formula; space group; case; method; remark; result
K2SiAs2; Ibam; holes; HSE06 + SOC; -; "Seebeck coefficient α for a doping density of 1e+18/cm³ at 600 K 657 μV K⁻¹; Seebeck coefficient α for a doping density of 1e+19/cm³ at 600 K 459 μV K⁻¹; Seebeck coefficient α for a doping density of 1e+20/cm³ at 600 K 266 μV K⁻¹; Seebeck coefficient α for a doping density of 1e+21/cm³ at 600 K 94 μV K⁻¹"
Ba3Hf2TiO9; P-3m1; p-type transport; HSE06 + SOC; -; "Seebeck coefficient α for a doping density of 1e+18/cm³ at 600 K 810 μV K⁻¹; Seebeck coefficient α for a doping density of 1e+19/cm³ at 600 K 612 μV K⁻¹; Seebeck coefficient α for a doping density of 1e+20/cm³ at 600 K 414 μV K⁻¹; Seebeck coefficient α for a doping density of 1e+21/cm³ at 600 K 217 μV K⁻¹"
Rb2SiS3; C2/m; p-type transport; r²SCAN + SOC; -; "Seebeck coefficient α for a doping density of 1e+18/cm³ at 600 K 767 μV K⁻¹; Seebeck coefficient α for a doping density of 1e+19/cm³ at 600 K 569 μV K⁻¹; Seebeck coefficient α for a doping density of 1e+20/cm³ at 600 K 371 μV K⁻¹; Seebeck coefficient α for a doping density of 1e+21/cm³ at 600 K 177 μV K⁻¹"
Ge3Te2Se; P3m1; conduction-band electrons; r²SCAN + SOC; The undoped crystal's own electrons and holes change the coefficient by 10 μV/K or more up to 10¹⁸ per cm³ at 600 K and up to 10¹⁹ at 900 K, and the second set's often at heavier doping and lower temperature too. Those values hang on the gap, and on giving electrons and holes the same relaxation time. r2SCAN usually makes a gap too narrow. HSE06 gives these bands a gap of 0.57 eV; "Seebeck coefficient α for a doping density of 1e+18/cm³ at 600 K -360 μV K⁻¹; Seebeck coefficient α for a doping density of 1e+19/cm³ at 600 K -348 μV K⁻¹; Seebeck coefficient α for a doping density of 1e+20/cm³ at 600 K -186 μV K⁻¹; Seebeck coefficient α for a doping density of 1e+21/cm³ at 600 K -115 μV K⁻¹"
AgMoO3F; P21/m; conduction-band electrons; r²SCAN + SOC; -; "Seebeck coefficient α for a doping density of 1e+18/cm³ at 600 K -773 μV K⁻¹; Seebeck coefficient α for a doping density of 1e+19/cm³ at 600 K -575 μV K⁻¹; Seebeck coefficient α for a doping density of 1e+20/cm³ at 600 K -379 μV K⁻¹; Seebeck coefficient α for a doping density of 1e+21/cm³ at 600 K -200 μV K⁻¹"
SrH4P2O6; P-1; p-type transport; r²SCAN + SOC; The holes are so heavy that they may hop rather than move in bands, which the calculation assumes; "Seebeck coefficient α for a doping density of 1e+18/cm³ at 600 K 823 μV K⁻¹; Seebeck coefficient α for a doping density of 1e+19/cm³ at 600 K 625 μV K⁻¹; Seebeck coefficient α for a doping density of 1e+20/cm³ at 600 K 426 μV K⁻¹; Seebeck coefficient α for a doping density of 1e+21/cm³ at 600 K 227 μV K⁻¹"
Sr2InTaO6; C2/m; conduction-band electrons; HSE06 + SOC; -; "Seebeck coefficient α for a doping density of 1e+18/cm³ at 600 K -533 μV K⁻¹; Seebeck coefficient α for a doping density of 1e+19/cm³ at 600 K -337 μV K⁻¹; Seebeck coefficient α for a doping density of 1e+20/cm³ at 600 K -162 μV K⁻¹; Seebeck coefficient α for a doping density of 1e+21/cm³ at 600 K -90 μV K⁻¹"
SrTiO3; Imma; holes; r²SCAN + SOC; -; "Seebeck coefficient α for a doping density of 1e+18/cm³ at 600 K 815 μV K⁻¹; Seebeck coefficient α for a doping density of 1e+19/cm³ at 600 K 616 μV K⁻¹; Seebeck coefficient α for a doping density of 1e+20/cm³ at 600 K 418 μV K⁻¹; Seebeck coefficient α for a doping density of 1e+21/cm³ at 600 K 223 μV K⁻¹"
NbSiSb; P4/nmm; conduction-band electrons; r²SCAN + SOC; The undoped crystal's own electrons and holes change the coefficient by 10 μV/K or more up to 10²¹ per cm³ at 300 K, up to 10²¹ at 600 K and up to 10²¹ at 900 K, and the second set's often at heavier doping and lower temperature too. Those values hang on the overlap, and on giving electrons and holes the same relaxation time. HSE06 gives these bands no gap; "Seebeck coefficient α for a doping density of 1e+18/cm³ at 600 K -9 μV K⁻¹; Seebeck coefficient α for a doping density of 1e+19/cm³ at 600 K -9 μV K⁻¹; Seebeck coefficient α for a doping density of 1e+20/cm³ at 600 K -10 μV K⁻¹; Seebeck coefficient α for a doping density of 1e+21/cm³ at 600 K -10 μV K⁻¹"
Ge2SiO6; C2/c; conduction-band electrons; HSE06 + SOC; -; "Seebeck coefficient α for a doping density of 1e+18/cm³ at 600 K -492 μV K⁻¹; Seebeck coefficient α for a doping density of 1e+19/cm³ at 600 K -296 μV K⁻¹; Seebeck coefficient α for a doping density of 1e+20/cm³ at 600 K -123 μV K⁻¹"
Ba2TiO4 (dibarium titanate); I4/mmm; p-type transport; HSE06 + SOC; -; "Seebeck coefficient α for a doping density of 1e+18/cm³ at 600 K 746 μV K⁻¹; Seebeck coefficient α for a doping density of 1e+19/cm³ at 600 K 548 μV K⁻¹; Seebeck coefficient α for a doping density of 1e+20/cm³ at 600 K 351 μV K⁻¹; Seebeck coefficient α for a doping density of 1e+21/cm³ at 600 K 167 μV K⁻¹"
stibioclaudetite (SbAsO3); P21/c; holes; r²SCAN + SOC; -; "Seebeck coefficient α for a doping density of 1e+18/cm³ at 600 K 780 μV K⁻¹; Seebeck coefficient α for a doping density of 1e+19/cm³ at 600 K 582 μV K⁻¹; Seebeck coefficient α for a doping density of 1e+20/cm³ at 600 K 383 μV K⁻¹; Seebeck coefficient α for a doping density of 1e+21/cm³ at 600 K 187 μV K⁻¹"
galena (PbS); Fm-3m; electrons; r²SCAN + SOC; The undoped crystal's own electrons and holes change the coefficient by 10 μV/K or more up to 10¹⁸ per cm³ at 300 K, up to 10¹⁹ at 600 K and up to 10¹⁹ at 900 K, and the second set's often at heavier doping and lower temperature too. Those values hang on the gap, and on giving electrons and holes the same relaxation time. r2SCAN usually makes a gap too narrow. HSE06 gives these bands a gap of 0.29 eV; "Seebeck coefficient α for a doping density of 1e+18/cm³ at 600 K -53 μV K⁻¹; Seebeck coefficient α for a doping density of 1e+19/cm³ at 600 K -199 μV K⁻¹; Seebeck coefficient α for a doping density of 1e+20/cm³ at 600 K -108 μV K⁻¹"
rosiaite-type strontium metaantimonate; -; conduction-band electrons; HSE06 + SOC; -; "Seebeck coefficient α for a doping density of 1e+18/cm³ at 600 K -472 μV K⁻¹; Seebeck coefficient α for a doping density of 1e+19/cm³ at 600 K -278 μV K⁻¹; Seebeck coefficient α for a doping density of 1e+20/cm³ at 600 K -109 μV K⁻¹"
CaLa2Te4; I-42d; holes; HSE06 + SOC; -; "Seebeck coefficient α for a doping density of 1e+18/cm³ at 600 K 565 μV K⁻¹; Seebeck coefficient α for a doping density of 1e+19/cm³ at 600 K 369 μV K⁻¹; Seebeck coefficient α for a doping density of 1e+20/cm³ at 600 K 192 μV K⁻¹; Seebeck coefficient α for a doping density of 1e+21/cm³ at 600 K 75 μV K⁻¹"
Ba(OH)I (barium hydroxide iodide); Pnma; p-type transport; r²SCAN + SOC; -; "Seebeck coefficient α for a doping density of 1e+18/cm³ at 600 K 691 μV K⁻¹; Seebeck coefficient α for a doping density of 1e+19/cm³ at 600 K 494 μV K⁻¹; Seebeck coefficient α for a doping density of 1e+20/cm³ at 600 K 305 μV K⁻¹; Seebeck coefficient α for a doping density of 1e+21/cm³ at 600 K 151 μV K⁻¹"